Calculated properties

NiAl in Pm-3m, Nb on Al's site / RPBE (remark: not checked against measurements) / formation energy relative to the most stable Nb site in the extreme Ni-rich limit, where a native defect has zero formation energy 0.00 eV / formation energy relative to the most stable Nb site in the extreme Al-rich limit, where a native defect has zero formation energy 0.00 eV / ΔE_f relative to the most stable Nb site (midpoint chemical potentials) 0.00 eV